- B3Os2Sc (#63): r²SCAN ΔEf -0.57 eV per atom
- Cs2HoNaS3 (#12): HSE06 (remark: 4f levels left out) calculated direct gap Eg^dir 3.51 eV
- CdCsTl3 (#129): r²SCAN V/N 35.3 Å³ per atom
- Ir3Os6Ta (#11): r²SCAN V/N 14.3 Å³ per atom